When C on O's site next to S on O's site in monoclinic HfO2 in P21/c (charge -1, spin 1/2, on the O site with 4 Hf at a mean 2.20 Å and the O site with 3 Hf at a mean 2.08 Å, about C1 symmetry, nucleus: Hf with 6 O at 2.09 to 2.21 Å and 1 S at 2.42 Å, 4.55 Å from the atom with the most spin) is calculated with r2SCAN on HSE06 geometries (remark: this charge is never the stable one; the isotropic part lacks core polarization), the isotropic hyperfine coupling constant of ¹⁷⁷Hf is 71.5 MHz and the ¹⁷⁷Hf anisotropic hyperfine parameter b (A∥ = a + 2b) is 5.30 MHz.

When S on O's site in HfZrO4 in Pc (polar orthorhombic phase, Hf and Zr in alternate (001) planes, charge +3, spin 1/2, on the O site with 2 Hf and 1 Zr at a mean 2.11 Å, about C1 symmetry, nucleus: Hf with 6 O at 1.97 to 2.31 Å and 1 S at 2.51 Å, 2.51 Å from the atom with the most spin) is calculated with PBEsol on HSE06 geometries (remark: this charge is never the stable one; the isotropic part lacks core polarization), the isotropic hyperfine coupling constant of ¹⁷⁷Hf is 85.7 MHz and the ¹⁷⁷Hf anisotropic hyperfine parameter b (A∥ = a + 2b) is 13.6 MHz.

We ran r2SCAN on HSE06 geometries on Si on Hf's site next to a vacancy of O in HfSiO4 in I41/amd (charge -1, spin 1/2, about C1 symmetry, nucleus: Hf with 7 O at 2.06 to 2.32 Å, 3.92 Å from the atom with the most spin) (remark: the isotropic part lacks core polarization) and found that its isotropic hyperfine coupling constant of ¹⁷⁷Hf is 2.54 MHz and its ¹⁷⁷Hf anisotropic hyperfine parameter b (A∥ = a + 2b) is 0.72 MHz.